Simulation summary

crystal  case  theory  remark  result
a-InZnO (In:Zn = 5:1)  12 O atoms (those within 4 Å of the defect) at an O vacancy (charge +2; the missing O was bonded to 4 In; nearest metals In at 2.1 Å, In at 2.4 Å, In at 2.6 Å, In at 3.1 Å and In at 3.1 Å)  r²SCAN  not checked against measurements; a learned potential made the glass; without the cell's charged background, about 0.2 eV higher per unit of positive charge  mean initial-state O 1s binding-energy shift (relative to the same atoms without the defect) 0.30 eV
amorphous In-Ga-Zn oxide (In:Ga:Zn = 2:1:2)  91 O atoms, defect-free, quenched sample 5  r²SCAN  not checked against measurements; a learned potential made the glass  mean initial-state O 1s binding-energy shift (of the 8 bonded to 1 In, 1 Ga and 2 Zn, relative to the mean of all) 0.21 eV; mean initial-state O 1s binding-energy shift (of the 6 bonded to 1 In and 3 Zn, relative to the mean of all) -0.08 eV
a-GaZnO (Ga:Zn = 1:1)  13 O atoms (those within 4 Å of the defect) at interstitial H (charge -1; as H on metal; nearest metals Zn at 1.7 Å, Zn at 1.8 Å, Ga at 3.0 Å, Ga at 3.1 Å and Ga at 3.1 Å)  r²SCAN  not checked against measurements; a learned potential made the glass; usually not the lowest form at this charge; without the cell's charged background, about 0.2 eV higher per unit of positive charge  mean initial-state O 1s binding-energy shift (relative to the same atoms without the defect) -0.24 eV
amorphous mixed oxide of indium, gallium and zinc in the atomic proportions 2:1:3  12 O atoms (those within 4 Å of the defect) at interstitial H (charge -1; as H on metal; nearest metals Zn at 1.7 Å, In at 1.8 Å, Zn at 2.7 Å, Zn at 2.8 Å and Zn at 3.0 Å)  r²SCAN  not checked against measurements; a learned potential made the glass; usually not the lowest form at this charge; includes a lasting rearrangement of the glass; without the cell's charged background, about 0.2 eV higher per unit of positive charge  mean initial-state O 1s binding-energy shift (relative to the same atoms without the defect) -0.12 eV
amorphous mixed oxide of indium, gallium and zinc in the atomic proportions 2:3:1  11 O atoms (those within 4 Å of the defect) at an O vacancy (charge 0; the missing O was bonded to 3 In; nearest metals In at 1.4 Å, In at 2.1 Å, In at 2.2 Å, Ga at 3.1 Å and Zn at 3.3 Å)  r²SCAN  not checked against measurements; a learned potential made the glass  mean initial-state O 1s binding-energy shift (relative to the same atoms without the defect) 0.07 eV
a-GaZnO (Ga:Zn = 2:1)  13 O atoms (those within 4 Å of the defect) at interstitial H (charge -1; as H on metal; nearest metals Zn at 1.6 Å, Ga at 1.8 Å, Ga at 2.9 Å, Zn at 3.1 Å and Zn at 3.2 Å)  r²SCAN  not checked against measurements; a learned potential made the glass; usually not the lowest form at this charge; without the cell's charged background, about 0.2 eV higher per unit of positive charge  mean initial-state O 1s binding-energy shift (relative to the same atoms without the defect) -0.10 eV
am-Ga2O3  13 non-hydroxyl O atoms (those within 4 Å of the defect) at interstitial H (charge -1; as a hydroxyl; nearest metals Ga at 2.4 Å, Ga at 2.4 Å, Ga at 2.9 Å, Ga at 3.3 Å and Ga at 3.4 Å)  r²SCAN  not checked against measurements; a learned potential made the glass; metals trap two of the electrons; includes a lasting rearrangement of the glass; without the cell's charged background, about 0.2 eV higher per unit of positive charge  mean initial-state O 1s binding-energy shift (relative to the same atoms without the defect) -0.01 eV
a-GaZnO (Ga:Zn = 5:1)  14 O atoms (those within 4 Å of the defect) at an O vacancy holding one H (charge +1; as H on metal; the missing O was bonded to 3 Ga; nearest metals Ga at 1.8 Å, Ga at 2.1 Å, Ga at 2.9 Å, Ga at 3.1 Å and Ga at 3.7 Å)  r²SCAN  not checked against measurements; a learned potential made the glass; includes a lasting rearrangement of the glass; without the cell's charged background, about 0.2 eV higher per unit of positive charge  mean initial-state O 1s binding-energy shift (relative to the same atoms without the defect) 0.01 eV
a-InGaO (In:Ga = 3:1)  17 O atoms (those within 4 Å of the defect) at an O vacancy with one H 2.6 Å away (charge -1; as H on metal; the missing O was bonded to 3 In; the metals nearest to the vacant site are In at 1.6 Å, In at 2.2 Å, In at 2.5 Å, In at 2.8 Å and Ga at 3.0 Å)  r²SCAN  not checked against measurements; a learned potential made the glass; it may ionize in a larger cell; metals trap two of the electrons, and in HSE06 such forms are almost never as stable as charge +1; without the cell's charged background, about 0.2 eV higher per unit of positive charge  mean initial-state O 1s binding-energy shift (relative to the same atoms without the defect) -0.01 eV
a-InZnO (In:Zn = 1:2)  11 O atoms (those within 4 Å of the defect) at interstitial H (charge -1; as H on metal; nearest metals Zn at 1.6 Å, Zn at 1.8 Å, Zn at 2.5 Å, In at 2.9 Å and Zn at 3.3 Å)  r²SCAN  not checked against measurements; a learned potential made the glass; usually not the lowest form at this charge; without the cell's charged background, about 0.2 eV higher per unit of positive charge  mean initial-state O 1s binding-energy shift (relative to the same atoms without the defect) 0.05 eV
amorphous In-Ga-Zn oxide (In:Ga:Zn = 4:1:1)  18 non-hydroxyl O atoms (those within 4 Å of the defect) at an O vacancy holding two H (charge +2; as one H on metal and a hydroxyl; the missing O was bonded to 3 In and 1 Zn; nearest metals In at 2.1 Å, In at 2.3 Å, Zn at 2.3 Å, In at 2.6 Å and Ga at 3.3 Å)  r²SCAN  not checked against measurements; a learned potential made the glass; without the cell's charged background, about 0.2 eV higher per unit of positive charge  mean initial-state O 1s binding-energy shift (relative to the same atoms without the defect) 0.23 eV
melt-quenched amorphous InGaZnO4 (quench rate 270 K/ps)  18 O atoms (those within 4 Å of the defect) at an O vacancy with one H 3.0 Å away (charge -1; as H on metal; the missing O was bonded to 1 In, 1 Ga and 1 Zn; the metals nearest to the vacant site are Zn at 1.6 Å, In at 2.0 Å, Ga at 2.5 Å, Zn at 3.1 Å and Zn at 3.5 Å)  r²SCAN  not checked against measurements; a learned potential made the glass; it may ionize in a larger cell; metals trap two of the electrons, and in HSE06 such forms are almost never as stable as charge +1; includes a lasting rearrangement of the glass; without the cell's charged background, about 0.2 eV higher per unit of positive charge  mean initial-state O 1s binding-energy shift (relative to the same atoms without the defect) 0.05 eV